Computed values

| formula | space group | system | functional | remark | net magnetic moment μ [μ_B/atom] |
|---|---|---|---|---|---|
| MgMnSi | #129 | (100) facet, 7.6 Å thick layer | BEEF-vdW | - | 0.7 |
| PtNi2Cu3 | R-3m | (0001) surface, 6.3 Å film | r2SCAN meta-GGA | doubtful | 0.3 |
| Fe8Pt6CoPd | #2 | - | r2SCAN meta-GGA | - | 1.9 |
| MnSi2 | - | (001) film, about 15 Å thick | GGA-PBEsol | - | 0.1 |
| Co2Pt | C2/m | - | BLYP | - | 1.2 |
| Cu2V2O7 (copper(II) pyrovanadate) | #43 | - | HSE06 hybrid DFT | not the ground state | 0.2 |
| Ag2Mn2TiSe6 | #162 | - | WC | - | 0.7 |
| Co5Pd3 | #38 | - | r²SCAN-L | - | 1.3 |
| Ni5AuIn2 | #139 | - | r2SCAN meta-GGA | - | 0.1 |
| Sr2MnTeO6 | #87 | (100) facet, 8.4 Å thick layer | r²SCAN+rVV10 | not the ground state | 0.4 |
| UTi2O6 | #12 | - | PBEsol+SOC | - | 0.2 |
| SrMnRhGe2 | #119 | (100) facet, 4.1 Å thick layer | HSE06 hybrid DFT | - | 0.9 |
| Fe6Co5Ni | - | (10-10)-oriented slab, film thickness ~10 Å, {211}-oriented with respect to the parent cubic axes | GGA-PBEsol | - | 2.2 |
| Co4CuAl5 | #123 | (101) facet, 11.1 Å thick layer | HSE12s | - | 0.6 |
| FeGe2 (iron digermanide) | - | (100)-oriented slab, ~9 Å thick, outermost Ge replaced by Pb | r2SCAN meta-GGA | - | 0.7 |
| Fe3Co2Ni | #99 | - | HSE06 hybrid DFT | - | 2.2 |
| CaMn4Ge6 | #121 | (001) facet, 4.4 Å thick layer | HSEsol | - | 1.4 |
| CrCo5Ga4 | P4/mmm | (101) surface, 8.3 Å film | optB86b-vdW | - | 0.4 |
| Mn2Ga2Sn | #164 | (10-10) facet, 11.3 Å thick layer | GGA-PBEsol | - | 1.0 |
| U2Ir2In | #127 | (100) facet, 7.6 Å thick layer | r2SCAN meta-GGA | - | 0.9 |
| Ir2CoZn | #99 | (110) facet, 7.6 Å thick layer | DFT-LDA | - | 0.4 |
| ScCo2 | #194 | - | r²SCAN+rVV10 | - | 0.8 |
| YScCuS2Te2O14 | #1 | - | B3LYP | - | 0.0 |
| NiAlS2 | #122 | (110) facet, 3.7 Å thick layer | HSEsol | - | 0.2 |
| MnCoPtAl | #216 | (110) facet, 8.4 Å thick layer | DFT-LDA | - | 1.2 |
| Rb2VCl3F | #71 | (100) facet, 6.3 Å thick layer | GGA-PBEsol | not the ground state | 0.4 |
| NbRu2Fe | P4/mmm | (110) surface, 11.0 Å film | mBEEF | - | 1.1 |
| VPt2SSe5 | #8 | - | DFT-LDA | - | 0.1 |
| ZrFe4Si2 | P42/mnm | (001) surface, 9.2 Å film | GGA-PBEsol | - | 0.8 |
| FeRh2Co | #119 | - | r2SCAN meta-GGA | - | 1.5 |
| Fe4RuCo4Ni | #6 | - | GGA-PBEsol | doubtful | 1.8 |
| CrNbCN | #160 | (11-20) facet, 7.6 Å thick layer | HSE06 hybrid DFT | - | 0.5 |